First-principles data

Task: estimate the r²SCAN molecular dynamics result for the recoil ejection of F from the surface of initially bare Mo(100), then modified (added F: 7.6 per nm²) (kick along the outward normal to the F atom, which has 2 F-Mo bonds to the surface and lies 0.01 Å below the highest atom, 0.79 nm² cell at 0 K) (remark: not checked against measurements).
Answer: estimated residual outward kinetic energy of F after escape, for a recoil energy of 8.123 eV 2.35 eV